bare Mo(110) slab, surface Mo atom (bonded to 10 Mo, and to N of the adsorbate; 0.4 Å above the adsorbate-free surface's top heavy atom; one of 2 alike) beside intact adsorbed Mo(NtBu)2(NMe2)2, surface coverage 0.65 nm⁻² by RPBE ΔSCF on r2SCAN+rVV10 geometries (remark: its lab check passed, but had no case like this; at best metastable, as a reacted form is lower) => core-level Mo 3d5/2 binding energy (from the Fermi level, calibrated to one measured line) 228.09 eV, core-level Mo 3d5/2 binding-energy shift (relative to the substrate's own line) 0.20 eV